DFT results

r²SCAN+D3(BJ) run on Ga₄Se₃S in Pmn2₁, Hᵢ (q = 0) defect, 32 atoms per supercell finished: maximum host-atom displacement = 0.519 Å
r2SCAN run on Cd₃InAlO₆ in R3m, Hᵢ (q = 0) defect, 33 atoms per supercell finished: maximum host-atom displacement = 0.352 Å
HSE06 run on Mg2SeTe in R3m, neutral Se interstitial, 52-atom cell finished: maximum host-atom displacement = 1.225 Å
r2SCAN run on Ti₃Co₅ in Pbam, Hᵢ (q = 0) defect, 32 atoms per supercell (remark: doubtful) finished: maximum host-atom displacement = 0.138 Å
r2SCAN run on Rb₂VCl₅Br in I4mm, neutral vanadium self-interstitial, 36 atoms per supercell finished: maximum host-atom displacement = 0.234 Å
r2SCAN run on Mo₂RhPt in P4/mmm, Bᵢ (q = 0) defect, 32 atoms per supercell finished: maximum host-atom displacement = 0.121 Å
PBEsol run on NpAs₂ in P4/nmm, Asᵢ (q = 0) defect, 24 atoms per supercell finished: maximum host-atom displacement = 0.194 Å
HSE06 run on BaAu2O2 in I41/amd, neutral O interstitial, 30-atom cell finished: maximum host-atom displacement = 0.979 Å
r2SCAN run on Cs₂SiH₆ in Fm3̄m, Hᵢ (q = 0) defect, 36 atoms per supercell finished: maximum host-atom displacement = 1.245 Å
r2SCAN run on K2YBiS4 in P2/m, neutral Y interstitial, 32-atom cell finished: maximum host-atom displacement = 3.473 Å
r2SCAN run on MgRuAs in Pnma, Oᵢ (q = 0) defect, 24 atoms per supercell finished: maximum host-atom displacement = 0.308 Å
r2SCAN run on In₂GaAl₄As₇ in R3m, Gaᵢ (q = 0) defect, 42 atoms per supercell finished: maximum host-atom displacement = 0.375 Å